Calculated properties

Experiment gives Ni (fcc, Fm-3m) an ordered moment of 0.6 μB (for Ni, 0 K, neutron diffraction). With r²SCAN, we obtain for hcp nickel an electronic DOS in a window of about ±0.2 eV centered on the Fermi energy of 1.654 states/eV per atom, a spin polarisation of the electronic states near the Fermi level of -83.01 % and a highest spin moment of any atom of 0.805 μ_B.